## subsurface interstitial S under the Si-terminated Mo3Si(110) surface, 1.5 S atoms/nm², most stable site 2.15 to 4.3 Å deep
rev-vdW-DF2 results
remark: metastable, as a structure with a displaced host atom lies over 1 eV lower
largest displacement of a host atom: 1.12 Å
strain energy of the host lattice: 4.04 eV

## dangling bond of O3≡Si• type near the SiO₂/Si₀.₇₅Ge₀.₂₅(001) interface (Si₀.₇₅Ge₀.₂₅ strained to Si), 3.6 Å into the amorphous SiO2 from interface 2, total charge 0, reaction: Si-H + NH3 → Si-NH2 + H2
DFT-HSE06 results
remark: one path at one site in one model; an end point may not be fully relaxed; the reactants have a lower arrangement; not checked against measurements
energy of the initial state relative to the neutral passivated site alone and NH3 in the gas: 0.21 eV

## TiSi₂(001) (Strukturbericht C54, clean surface), C atom (in C6MoO5; bonded to O and Mo; C-O 1.15 Å, C-Mo 2.05 Å; one of 4 alike) of reacted Mo(CO)6 (split into C6MoO5 (on Si and Ti) and O (on Si and Ti)), coverage 0.64 × 10¹⁴ cm⁻²
PBEsol ΔSCF on r2SCAN+rVV10 geometries results
remark: its lab check passed, but had no case like this; the thin slab distorts; the surface is metastable, as it has a lower form; other products may be lower
core-level C 1s binding energy (from the Fermi level, calibrated to one measured line): 286.13 eV

## (101) surface of α-cristobalite SiO₂ with a single-silanol density of 4.9 nm⁻², etch step (*NH)(*O)2SiF + HCl(g) → (*NH)(*O)SiClF + *OH (HCl breaking the Si-O back bond; NH in place of one of the site's O neighbours), 1.63 nm² supercell
HSE06-D3(BJ)//r2SCAN+rVV10 with a CCSD(T) cluster correction results
remark: not checked against measurements
adsorption energy before reaction (negative if bound): -0.34 eV
reaction energy (from the separated reactants to the product): 0.93 eV

## cubic diamond (carbon), substitutional Ir impurity, charge -1, defect conc. 1E20 cm-3, w/o free-carrier scattering
PBEsol (partly with r2SCAN force constants) + T-matrix and Boltzmann transport results
remark: the same calculation in r2SCAN missed its lab check on dopants that give free carriers; from a small supercell, whose images affect the defect strongly; the force constants are rough
lattice thermal conductivity at 200 K: 393 W/(m K)
lattice thermal conductivity at 400 K: 356 W/(m K)
lattice thermal conductivity at 600 K: 342 W/(m K)

## atomic H adsorbed on Ru(10-15) precovered with 0.6 cymene per nm², 1.69 nm² cell, cymene: p-cymene
RPBE//rev-vdW-DF2 results
remark: the same calculation in rev-vdW-DF2 missed its lab check on clean surfaces; the search may have missed a lower arrangement of the layer
formation energy (against H2(g)): -0.57 eV

## elementary step Si₂H₆(ads) → SiH₃SiH₂(ads) + H(ads) on CO-precovered (5.7 nm⁻²) δ-Ni₂Si(100) with Ni termination, indexed in the b < a < c setting, 1.05 nm² surface supercell
harmonic transition-state theory on optB88-vdW//rev-vdW-DF2 results
remark: the same calculation in rev-vdW-DF2 missed its lab check on clean surfaces' barriers; an adsorbate has partly split; it may split as it lands
log10 of the forward rate constant in s⁻¹ (200 °C): 11.7
log10 of the forward rate constant in s⁻¹ (300 °C): 12.0
log10 of the forward rate constant in s⁻¹ (400 °C): 12.2

## amorphous In-Zn-O with In:Zn = 2:1, O atom (bonded to 2 In and 2 Zn; 2.70 Å from the defect) at an O vacancy with one H 2.8 Å away (charge -1; as H on metal; the missing O was bonded to 3 In; the metals nearest to the vacant site are In at 1.4 Å, Zn at 2.0 Å, Zn at 2.4 Å, In at 2.5 Å and Zn at 3.2 Å)
DFT-r2SCAN results
remark: not checked against measurements; a learned potential made the glass; the structure isn't a minimum in HSE06; it may ionize in a larger cell; metals trap two of the electrons, and in HSE06 such forms are almost never as stable as charge +1; without the cell's charged background, about 0.2 eV higher per unit of positive charge; with the core hole its sign may differ
initial-state O 1s binding-energy shift (relative to its element's mean in the defect-free film): 0.52 eV
initial-state O 1s binding-energy shift (relative to the same atom without the defect): -0.11 eV

## amorphous Ga-Zn-O with Ga:Zn = 1:1, metal with a share of the trapped electrons at interstitial H (charge -1; with two electrons trapped on metals)
LAK ΔSCF on r2SCAN geometries results
remark: not checked against measurements; a learned potential made the glass; without the cell's charged background, about 0.2 eV higher per unit of positive charge; some sites may ionize in a larger cell; most sites include a lasting rearrangement of the glass
core-level Zn 2p binding-energy shift (relative to its element's mean in the defect-free film, mean over the 5 sites where it's bonded to 2 O): 0.25 eV
core-level Zn 2p binding-energy shift (relative to its element's mean in the defect-free film, mean over the 22 sites where it's bonded to 3 O): -0.23 eV

## one Sb adatom at the A step of Pt(111), the step with a square microfacet
DFT-PBEsol results
energy at the step's foot relative to the terrace: -0.806 eV

## hydroxyl-covered (0001) face of alpha-Al₂O₃ bearing 15.3 bridged OH groups per square nanometre, C atom (in C4H10AlO3; bonded to 2 H, C and Al; one of 2 alike) of the adsorbed product of the step O-AlEt2* + O3 → O-AlEt(CH2CH2-OOOH)* (earlier: AlEt3 monomer binds at O-H and loses Et as C2H6), coverage 0.73 × 10¹⁴ cm⁻²
HSE06 ΔSCF on r2SCAN+rVV10 geometries results
remark: not checked against measurements; the product may have lower forms
core-level C 1s binding-energy shift (relative to C bonded to 2 H, C and Al in gaseous AlEt3): -2.02 eV

## Cd-doped wurtzite ZnO with Cd on 8.33% of cation sites, (0001) epitaxial film, +3% biaxial strain, alloy modeled by one Zn₄₄Cd₄O₄₈ SQS
r2SCAN+rVV10 results
remark: the same calculation in HSE06 missed its lab check
calculated band gap (counting any defect levels): 1.1 eV